Relaxed structures from a DFT study of Cr in place of Hf at the 180° domain wall on (010) in polar orthorhombic (Pca21) Hf0.5Zr0.5O2

They can include metastable forms and reference structures, such as a clean host or a free molecule. Learned potentials proposed many of the starting structures, and made any amorphous part.

The defect with the wall at one place (CrHf27O112Zr28, charge -1, net moment 3 μB), relaxed in r2SCAN+rVV10:
168
Lattice="5.0629 5.2509 0 -5.0629 5.2509 0 0.001 0.0001 35.2089" pbc="T T T"
O -1.218 1.372 0.219
O -3.766 6.503 0.222
O 1.297 6.503 0.222
O -1.218 6.623 0.219
Hf 0.078 2.802 1.152
Zr -2.455 5.074 1.158
Zr 2.608 5.073 1.158
Hf 0.078 8.053 1.152
O -3.107 3.271 2.111
O 1.956 3.271 2.111
O -0.565 4.555 2.139
O -0.565 9.806 2.139
O -0.548 1.926 2.876
O -3.092 5.902 2.901
O 1.971 5.902 2.901
O -0.548 7.178 2.876
Hf 0.114 0.169 3.861
Hf 0.114 5.42 3.861
Zr -2.417 7.708 3.855
Zr 2.646 7.707 3.855
O -1.137 3.851 4.825
O -3.684 4.021 4.822
O 1.379 4.021 4.822
O -1.137 9.103 4.824
O -1.143 1.226 5.225
O -1.143 6.477 5.225
O -3.69 6.648 5.227
O 1.373 6.648 5.227
Hf 0.117 2.794 6.203
Zr -2.415 5.084 6.211
Zr 2.648 5.084 6.212
Hf 0.117 8.045 6.204
O -3.108 3.292 7.172
O 1.955 3.292 7.172
O -0.565 4.539 7.198
O -0.565 9.79 7.198
O -0.567 1.908 7.889
O -3.109 5.924 7.915
O 1.953 5.924 7.915
O -0.567 7.159 7.889
Hf 0.125 0.167 8.911
Hf 0.124 5.418 8.91
Zr -2.406 7.715 8.906
Zr 2.657 7.716 8.906
O -1.118 3.846 9.869
O -3.665 4.034 9.868
O 1.398 4.033 9.866
O -1.119 9.096 9.87
O -1.133 1.223 10.258
O -1.133 6.475 10.259
O -3.68 6.656 10.261
O 1.383 6.655 10.261
Hf 0.131 2.798 11.26
Zr -2.397 5.088 11.27
Zr 2.661 5.087 11.264
Hf 0.131 8.045 11.258
O -3.097 3.295 12.212
O 1.967 3.294 12.216
O -0.549 4.546 12.241
O -0.56 9.789 12.244
O -0.572 1.903 12.923
O -0.563 7.16 12.932
O -3.111 5.935 12.953
O 1.954 5.929 12.953
Hf 0.125 0.173 13.957
Hf 0.137 5.42 13.975
Zr -2.398 7.724 13.965
Zr 2.65 7.711 13.959
O -1.111 3.843 14.896
O -3.661 4.034 14.89
O 1.414 4.037 14.915
O -1.104 9.101 14.931
O -1.133 1.23 15.297
O -1.136 6.476 15.302
O -3.683 6.653 15.298
O 1.381 6.657 15.308
Hf 0.125 2.785 16.308
Zr -2.403 5.074 16.281
Zr 2.699 5.092 16.349
Hf 0.136 8.072 16.338
O -3.059 3.266 17.216
O 1.964 3.288 17.239
O -0.565 4.53 17.259
O -0.52 9.814 17.32
O -0.55 1.884 17.993
O -3.1 5.904 17.982
O 1.894 5.914 17.998
O -0.607 7.161 17.977
Cr -4.771 5.535 18.859
Hf 0.043 5.424 18.984
Zr -2.469 7.726 18.993
Zr 2.615 7.671 18.989
O -1.223 3.877 19.911
O -3.799 4.024 19.869
O 1.285 4.008 19.917
O -1.274 9.036 20.016
O 1.288 1.368 20.296
O -1.217 6.463 20.345
O 1.295 6.627 20.332
O -1.232 1.288 20.398
Zr -2.528 5.067 21.25
Hf 0.032 2.785 21.271
Zr 2.624 5.079 21.252
Hf 0.045 8.062 21.256
O -3.14 3.271 22.226
O 1.899 3.262 22.251
O -0.625 4.542 22.27
O -0.588 9.805 22.297
O -0.586 1.942 23.047
O -3.144 5.89 23.037
O 1.935 5.886 23.042
O -0.594 7.185 23.016
Hf 0.055 0.178 23.985
Hf 0.053 5.421 23.951
Zr -2.48 7.697 23.951
Zr 2.584 7.691 23.955
O 1.284 3.882 24.933
O -1.232 3.989 24.936
O 3.83 3.989 24.941
O 1.286 9.131 24.927
O 1.319 1.374 25.379
O -1.198 6.494 25.376
O 3.858 6.5 25.39
O 1.315 6.624 25.373
Hf 0.02 2.8 26.286
Zr -2.506 5.072 26.29
Zr 2.548 5.072 26.292
Hf 0.019 8.046 26.285
O -1.851 3.273 27.27
O 0.668 4.548 27.298
O -1.853 8.521 27.269
O 0.669 9.799 27.292
O 0.649 1.931 28.037
O 0.651 7.181 28.036
O -1.868 5.892 28.062
O 3.192 5.891 28.065
Hf -0.002 0.168 28.994
Hf -0.001 5.421 28.998
Zr -2.533 7.699 28.988
Zr 2.531 7.699 28.988
O 1.266 3.856 29.977
O -1.251 4.009 29.975
O 3.812 4.009 29.974
O 1.266 9.107 29.976
O -1.261 1.387 30.392
O -3.809 6.477 30.388
O 1.254 6.479 30.39
O -1.262 6.638 30.392
Hf 0.006 2.792 31.334
Zr -2.526 5.078 31.339
Zr 2.537 5.078 31.339
Hf 0.006 8.044 31.334
O -1.854 3.275 32.304
O 0.664 4.549 32.328
O -1.854 8.526 32.304
O 0.664 9.8 32.328
O 0.674 1.931 33.069
O -1.848 5.892 33.097
O 3.215 5.892 33.097
O 0.674 7.182 33.069
Hf 0.033 0.176 34.043
Hf 0.032 5.427 34.043
Zr -2.497 7.697 34.037
Zr 2.566 7.697 34.037
O -1.188 3.878 34.984
O -3.735 3.996 34.986
O 1.328 3.996 34.986
O -1.188 9.129 34.984
